Simulation summary

TaNb2MoC4 [P-1] (P-1 order) was studied in DFT-PBEsol, where its computed E$_{gap}$ equals 0.0 eV.

Within rev-vdW-DF2, ZrTaGa4 [P6/mmm] is found to have a computed E$_{gap}$ of 0.0 eV.

Within hybrid DFT (HSE06), MgPb$_3$O [Pm$\bar{3}$m] is found to have a computed E$_{gap}$ of 0.0 eV.

Within hybrid DFT (HSE06), CoMo$_4$Nb [F$\bar{4}$3m] (remark: not the ground state) is found to have a computed E$_{gap}$ of 0.0 eV.

Mo$_3$Ta$_2$V$_2$ [C2/m] was studied in LDA (VWN), where its computed E$_{gap}$ equals 0.0 eV.

AlCoFe$_2$C [P4/mmm] (at p = 3 GPa) was studied in DFT (LDA), where its computed E$_{gap}$ equals 0.0 eV.

MoHf$_2$Cd [P4/mmm] was studied in MS-B86bl, where its computed E$_{gap}$ equals 0.0 eV.

Experiment gives TiO2 (C2/m) a band gap of 3.0 eV (TiO2 (B), n-type). TiO2(B) [C2/m] was studied in hybrid DFT (HSE06), where its computed E$_{gap}$ equals 4.4 eV.